## hydroxylated bixbyite In2O3(111) surface with 3.4 bridging OH groups per nm², Sn atom (in C4H13N2OSn; bonded to O and 2 N, and to 2 O of the surface) of the adsorbed product of the step O-Sn(NMe2)3* + H2O → O-Sn(NMe2)2(OH)* + HNMe2 (earlier: Sn(NMe2)4 binds at O-H and loses NMe2 as HNMe2), coverage 0.56 × 10¹⁴ cm⁻²
r2SCAN+rVV10 results
remark: the product may have lower forms
bond length d(Sn-O): 2.02 Å
shortest Sn–N bond: 2.12 Å
longest Sn-N bond distance: 2.14 Å
minimum Sn–O bond distance to the substrate: 1.96 Å
longest Sn–O bond length to the surface: 2.18 Å
vertical distance above the highest heavy atom of the adsorbate-free surface: 1.4 Å